DFT results

## substitutional Ga on an Hf site near the amorphous HfO₂/amorphous InGaZn₄O₇ interface, 1.0 Å from interface 1 in a-HfO₂, coordinated by 7 O
HISS results
remark: one site in one model; a metastable level in HSE06; includes a wider rearrangement of the stack; involves a charge at which the stack's own anions bond to each other; not converged with the cell's size; the same calculation in HSE06 missed its lab check
(+1/0) charge transition level above the VBM of amorphous InGaZn₄O₇: 2.94 eV

## O_i near the a-Al₂O₃/a-InGaZn₄O₇ interface, 0.7 Å into the amorphous Al2O3 from interface 1, bonded to 1 Al + 3 Zn at charge +1, bonded to 1 Al + 1 Ga + 1 Zn at charge -2
r2SCAN meta-GGA results
remark: one site in one model; the glass itself may hold the carrier; the defect moves or rebonds away from this site; not converged with the cell's size; the same calculation in HSE06 missed its lab check
(0/-2) charge transition level above the VBM of amorphous InGaZn₄O₇: 0.38 eV